First-principles data

According to PBE, CHf5N4 [R-3m, No. 166] has an a-axis lattice constant of 3.225 Å and a c lattice constant of 39.47 Å.